DFT results

AlN (aluminium nitride), vacancy–Be defect pair (V_N–Be_Al), charge +1, spin 1/2, about Cs symmetry, nucleus: Be with 3 N at 1.70 Å, part of the defect, 3.61 Å from the atom with the most spin
functional: DD-PBE0 on HSE06 geometries
isotropic ⁹Be hyperfine coupling a: 0.53 MHz
axial ⁹Be hyperfine coupling b (A∥ = a + 2b): -0.45 MHz
quadrupole coupling eQVzz/h of ⁹Be: 2.11 MHz
net spin on the atom (in its Voronoi cell): 0.053 electrons